Calculated properties

compound, space group, method, G-modulus [GPa], modulus of elasticity [GPa]
Zr3TaNi2, Fmm2, GGA-PBE, 33, 93